Computed values

We ran binary-encounter-Bethe (BEB) theory on G0W0 levels//ωB97X-D3(BJ) on gaseous Sn(O)H (name: hydridooxotin) (remark: not checked against measurements) and found that its total electron-impact ionization cross section at 10 eV is 0.0604 Å², its total electron-impact ionization cross section at 12 eV is 0.519 Å², its total electron-impact ionization cross section at 15 eV is 1.51 Å², its total electron-impact ionization cross section at 20 eV is 3.06 Å², its total electron-impact ionization cross section at 30 eV is 4.90 Å² and its total electron-impact ionization cross section at 50 eV is 6.15 Å².
We ran harmonic transition-state theory on optB88-vdW//rev-vdW-DF2 on the reaction Ir(CH2CHCHCH2)(Cp)* + O* → Ir(Cp)* + CH2CHCHCH2O* on Ir(211) precovered with 7.7 O per nm² (1.82 nm² cell) (remark: the same calculation in rev-vdW-DF2 missed its lab check on clean surfaces' barriers; the barrier may be too high, as the path starts above the reactants' lowest state; the barrier may be too low, as DFT didn't follow the whole path; DFT didn't follow the whole path; may be too fast, as any rise to the separated fragments isn't counted) and found that its log10 of the forward rate constant in s⁻¹ (200 °C, per site at unit coverages) is -4.6, its log10 of the forward rate constant in s⁻¹ (300 °C, per site at unit coverages) is -1.3 and its log10 of the forward rate constant in s⁻¹ (400 °C, per site at unit coverages) is 1.0.